PBEsol on HSE06 geometries gives a Si dangling bond (backed by two Si and one O) (charge -1; 0.3 Å into the Si from the interface; nearest its centre are Si at 0.0 Å, O at 1.8 Å and Si at 2.4 Å) in a stack of HfSiO4/Si(001) interface (remark: atoms' shifts narrowly missed their lab check; one small model of the interface) a mean initial-state Hf 4f core-level shift (CLS) in binding energy due to the defect for 2 atoms at 3.9 Å from its centre of -0.20 eV and a defect-induced initial-state Si 2p core-level shift for one atom 4.0 Å from the defect center of -0.33 eV.